{"formula": "Fe5CoRh2", "sg": "P42/mmc", "xc": "MACE-MPA-0 (machine-learned potential)", "enthalpy of formation [eV/atom]": 0.0}
{"formula": "Mo2Ti2HfN5", "sg": "R-3m, no. 166", "xc": "HSE06", "enthalpy of formation [eV/atom]": -1.1}
{"formula": "HfCrNaTe4", "sg": "Cm, no. 8", "xc": "PBEsol", "enthalpy of formation [eV/atom]": -0.6}
{"formula": "SnCN2", "sg": "R-3m, no. 166", "xc": "WC", "enthalpy of formation [eV/atom]": 0.1}
{"formula": "Ga2Mn2Y2C", "sg": "C2/m, no. 12", "xc": "r2SCAN", "enthalpy of formation [eV/atom]": -0.5}
{"formula": "Fe3CeB2", "sg": "P6/mmm, no. 191", "xc": "r2SCAN", "remark": "doubtful: it relaxed to a cell whose proportions differ from the given one's by over 8%", "enthalpy of formation [eV/atom]": -0.2}
{"formula": "InSc2S", "sg": "R-3m, no. 166", "xc": "AM05", "enthalpy of formation [eV/atom]": -1.2}
{"formula": "rubidium hydrogen selenide", "sg": "P2_1/m, no. 11", "xc": "PET-MAD-S 1.6 (machine-learned potential)", "enthalpy of formation [eV/atom]": -0.8}
{"formula": "Hg3PbTe4", "sg": "Amm2, no. 38", "xc": "MS2", "remark": "doubtful: it includes the strain energy of another functional's geometry", "enthalpy of formation [eV/atom]": -0.1}
{"formula": "Mo2Ti2WC5", "sg": "R3m, no. 160", "xc": "LDA", "remark": "doubtful: it includes the strain energy of another functional's geometry", "enthalpy of formation [eV/atom]": -0.4}
{"formula": "CuFe3", "sg": "P6_3/mmc, no. 194", "xc": "LDA", "enthalpy of formation [eV/atom]": 0.1}
{"formula": "AgLi8", "sg": "I4/mmm, no. 139", "xc": "AM05", "enthalpy of formation [eV/atom]": 0.0}
{"formula": "C8H6O2", "sg": "P2_1/c, no. 14", "xc": "r2SCAN+D3(BJ)", "enthalpy of formation [eV/atom]": -0.2}
{"formula": "WHf2C2N", "sg": "Imm2, no. 44", "xc": "PET-MAD-S 1.6 (machine-learned potential)", "enthalpy of formation [eV/atom]": -0.9}
{"formula": "Sn3La6O2", "sg": "I4/mmm, no. 139", "xc": "HSE06", "remark": "doubtful: it includes the strain energy of another functional's geometry", "enthalpy of formation [eV/atom]": -1.7}
{"formula": "Ta2Ca3O3Te4", "sg": "P6_3, no. 173", "xc": "vdW-DF-cx", "remark": "doubtful: it includes the strain energy of another functional's geometry", "enthalpy of formation [eV/atom]": -1.8}